DFT results

[N12] Ta3WRu2, (101) film, about 9 Å thick ({310} on the underlying cubic axes), with Co for the outermost Ru: average DOS within approximately ±0.2 eV of the Fermi level = 0.992 states/eV per atom, maximum spin magnetic moment on a single atom = 0.009 μB
[MACE-MPA-0 (machine-learned potential)] ordered InP0.875As0.125 (Pmmm), Ge substituting for In (site 1 of 4), 1 in 16: energy of substitution = 0.25 eV
[GGA-PBEsol] CsVF3 (Pm-3m): maximum spin magnetic moment on a single atom = 2.365 μB
[BEEF-vdW] AgCu5 (Cmmm), (010) surface plane, 10.9 Å film (remark: doubtful: it includes the strain energy of another functional's geometry): surface formation energy = 1.41 J/m^2
[r2SCAN+D3(BJ)] ordered Sn0.5Ge0.5Se2 (C2/c), sheet, 1 layer: calculated lowest direct band-gap energy E_dir = 0.749 eV
[r²SCAN] U2PN2 (I4/mmm): magnetization M = 0.60 μB per atom
[r²SCAN] UPdIn (P-62m), (10-10) surface, 6.2 Å film: work function φ = 3.08 eV
[r2SCAN+rVV10] Cu2MoBr6 (R-3), sheet, 2 layers: work function φ = 6.00 eV
[GAM] high-temperature hexagonal BaAl2O4, Zn substituting for Al, 1 in 12: total magnetic moment per cell = 1 μB, maximum spin magnetic moment on a single atom = 0.143 μB
[GGA-PBEsol] BiCrF6 (R-3), neutral vacancy on the Cr sublattice, 32-atom cell: average outward relaxation of the first-neighbor shell around the defect = 0.448 angstrom, largest displacement magnitude among host-lattice atoms = 0.504 angstrom
[HSE06] Zn8CdSe9 (Cm), middle pair: lattice parameter along the a axis = 7.039 angstrom, unit-cell parameter b = 12.19 angstrom, unit cell dimension c = 20.07 angstrom, shortest Cd···Cd pair distance d_min = 6.618 angstrom
[r²SCAN] Ni4Co8PdPt3 (P3m1): calculated energy band gap = 0.00 eV
[HSE06] Y3NiGa3Si2 (P-62m), (10-10) surface, 11.8 Å film: work function φ = 3.09 eV
[BLYP] LaCoN3 (C2/m), (010) surface plane, 4.0 Å film: IP = 2.86 eV
[GGA-PBEsol] MoPAs (C2/m): volume = 15.3 Å^3/atom
[optPBE-vdW] AuCu5Sn4 (P1): average DOS within approximately ±0.4 eV of the Fermi level = 0.316 states/eV per atom